crystal	space group	case	method	remark	γ_surf [J/m^2]
cubic InPdPtCa(110) slab	F-43m	film thickness 9.4 Å	MACE-MPA-0 (machine-learned potential)	-	0.6
monoclinic GaNa4I5(100) slab	C2/m	film thickness 6.6 Å	DFT-PBEsol	-	0.3
tetragonal AlPt2Hf2Sb(110) slab	I-42d	film thickness 6.6 Å	vdW-DF-cx	doubtful: it includes the strain energy of another functional's geometry	2.1
rhombohedral HfScP2(11-20) slab	R-3m	film thickness 12.9 Å	HSE12s	doubtful: it includes the strain energy of another functional's geometry	1.7
tetragonal CuPd2Ta(100) slab	I4/mmm	film thickness 3.8 Å	DFT-HSE06	doubtful: it includes the strain energy of another functional's geometry	2.2
tetragonal Sn4PtIr(101) slab	P4/mmm	film thickness 7.4 Å	PET-MAD-S 1.6 (machine-learned potential)	-	0.8
tetragonal Y2Sb(100) slab	I4/mmm	film thickness 8.7 Å	HISS+SOC	doubtful: it includes the strain energy of another functional's geometry	0.9
Ru2CoNi3	P3m1	(11-20) surface, 5.2 Å film	DFT-HSE06	doubtful: it includes the strain energy of another functional's geometry	2.3